Computed values

| crystal | space group | system | functional | remark | result |
|---|---|---|---|---|---|
| Al1 Mo3 | Pm3̄n, cubic | freestanding [111]-oriented nanowire, 0.74 nm in diameter,, 24 atoms per unit cell, composition Al₆Mo₁₈ | r2SCAN | magnetic here, unlike the bulk, perhaps spuriously; functionals differ widely on its moments; another spin state competes; another spin state is nearly tied, and may conduct very differently | density of states at the Fermi level 0.473 states/(eV atom) |
| Si2 Ti1 | Fddd, orthorhombic | Nb randomly substituted for Ti, 36% of Ti sites, equivalent to 11.9 per 100 total lattice sites | LDA on PBEsol geometries | - | density of states at the Fermi level 0.19 states/(eV atom) |
| Al1 Ru1 | Pm3̄m, cubic | F randomly substituted for Ru, 24% of Ru sites, equivalent to 11.8 per 100 total lattice sites | PBEsol | the lattice partly rebuilt itself on relaxing | density of states at the Fermi level 0.63 states/(eV atom) |
| Mo | Im3̄m, cubic | freestanding 1.18 nm thick membrane with (111) surface orientation, made, 13 atomic layers thick, top surface covered by an ordered nitrogen overlayer at 5.8 atoms nm⁻² | PBEsol on rescaled r2SCAN geometries | - | density of states at the Fermi level (per atom of the conductor) 0.798 states/(eV atom) |
| Ni | Fm3̄m, cubic | freestanding 1.2 nm thick membrane with (111) surface orientation, made, number of atomic layers N = 6 | RPBE on rescaled PBEsol geometries | - | density of states at the Fermi level 1.77 states/(eV atom) |
| Zr4Al3 | P6/mmm | randomly placed Al vacancies, 6.2 per 100 lattice sites, or 14% of the Al sites | PBEsol | - | density of states at the Fermi level 0.67 states/(eV atom) |
| Mo1 P1 | P6̄m2, hexagonal | freestanding [21̄1̄0]-oriented nanowire, 1.91 nm in diameter,, 64 atoms per unit cell, composition Mo₃₂P₃₂ | r2SCAN | magnetic here, unlike the bulk, perhaps spuriously | density of states at the Fermi level 0.526 states/(eV atom) |
| Al | Fm3̄m, cubic | Cu randomly substituted for Al, defect-to-lattice-site ratio 25.0:100 | LDA on PBEsol geometries | - | density of states at the Fermi level 0.34 states/(eV atom) |